First-principles data

alpha-AlF$_3$, interstitial Ag by DFT-r2SCAN (remark: the spin is unsure; a lower state may be missing) -> unpaired electrons (charge +2) 1, unpaired electrons (charge +1) 0.0, local moment on the Ag atom (charge +2, in its PAW sphere) 0.64 μB
Si$_2$CN$_4$ [Aea2], substitutional Nb on the Si site by DFT-r2SCAN (remark: the spin is unsure) -> unpaired electrons (charge +1) 0.0, unpaired electrons (charge 0) 1, unpaired electrons (charge -1) 2, unpaired electrons (charge -2) 1, local moment on the Nb atom (charge 0, in its PAW sphere) 0.72 μB, local moment on the Nb atom (charge -1, in its PAW sphere) 1.41 μB